Calculated properties

atomic O adsorbed on W(110), with half a layer of O in threefold hollows (2×1) (coverage 0.88 per nm²) was studied in r²SCAN+rVV10 (remark: a bond of the surface opens), where its min. d(O–W), adsorbate O to surface W equals 2.04 Å.